Computed values

| Crystal | Space group | System | experiment | Theory | WF [eV] |
|---|---|---|---|---|---|
| Nb9Se16(0001) slab | P-3m1 | - | - | vdW-DF-cx | 5.62 |
| BaScIr(001) slab | P4/nmm | - | - | DFT-r2SCAN | 2.43 |
| Ru2ZrGa(001) slab | P4/mmm | - | - | DFT-r2SCAN | 3.75 |
| Hf20TlC16Sb8(0001) slab | P-3m1 | - | - | r2SCAN+rVV10 | 3.63 |
| MnTh2N3(110) slab | Immm | - | - | r2SCAN+rVV10 | 2.85 |
| AuCu3-type HoGa3(211) slab | - | - | - | DFT-r2SCAN | 3.87 |
| fcc Co(110) slab | - | - | Co (fcc, Fm-3m): work function = 5 eV | DFT-r2SCAN | 4.55 |
| Ca3Sc8In3S16(0001) slab | R-3m | - | - | r2SCAN+rVV10 | 3.62 |
| Hf2Pt2SnGe(120) slab | Pmn21 | - | - | r2SCAN+rVV10 | 4.55 |
| Nb5As6(0001) slab | P63/mmc | - | - | DFT-r2SCAN | 5.07 |
| CoN | P42/mnm | (301) surface | - | DFT-r2SCAN | 5.33 |
| ScRu2Ga(101) slab | P4/mmm | - | - | DFT-r2SCAN | 4.03 |